{"compound": "MgGa2Se4", "space_group": "I-4", "system": "neutral Ga vacancy, Ga-rich", "method": "r2SCAN+rVV10", "defect formation energy [eV]": 3.82}
{"compound": "HfZr2N4", "space_group": "Pnma", "system": "neutral N-site vacancy (V(N)), N-rich limit", "method": "r2SCAN meta-GGA", "defect formation energy [eV]": 2.95}
{"compound": "Hf5MoN6", "space_group": "C2/m", "system": "neutral Hf-site vacancy (V(Hf)), Hf-rich limit", "method": "r2SCAN meta-GGA", "defect formation energy [eV]": 0.40}
{"compound": "Cd7ZnTe8", "space_group": "F-43m", "system": "neutral Cd vacancy, Cd-rich", "method": "r2SCAN+rVV10", "defect formation energy [eV]": 2.67}
{"compound": "ferroelectric lithium metatantalate", "space_group": "R3c", "system": "neutral O-site vacancy (V(O)), O-rich limit", "method": "r2SCAN meta-GGA", "defect formation energy [eV]": 6.94}
{"compound": "Cd2ZnTe3", "space_group": "Cc", "system": "neutral Zn-site vacancy (V(Zn)), Zn-rich limit", "method": "r2SCAN meta-GGA", "defect formation energy [eV]": 2.67}
{"compound": "Ag3Cd2In3Se8", "space_group": "P-4", "system": "neutral Se-site vacancy (V(Se)), Se-rich limit", "method": "r2SCAN+rVV10", "defect formation energy [eV]": 2.07}
{"compound": "Li4V5O10", "space_group": "P1", "system": "neutral O-site vacancy (v(O)), O-rich limit", "method": "r2SCAN+U", "defect formation energy [eV]": 5.07}
{"compound": "MgMnO3 ilmenite", "system": "neutral Mg-site vacancy (V(Mg)), Mg-rich limit", "method": "r2SCAN+U", "defect formation energy [eV]": 8.88}
{"compound": "Zn2GeSe4", "space_group": "I-42m", "system": "neutral Se vacancy, Se-rich", "method": "HSE06 hybrid DFT", "defect formation energy [eV]": 2.09}
{"compound": "Cd5TeSe4", "space_group": "I-4", "system": "neutral Se vacancy, Se-rich", "method": "r2SCAN+rVV10", "defect formation energy [eV]": 2.90}
{"compound": "Sr2HfS4", "space_group": "Pbca", "system": "neutral S vacancy, S-rich", "method": "r2SCAN meta-GGA", "defect formation energy [eV]": 3.60}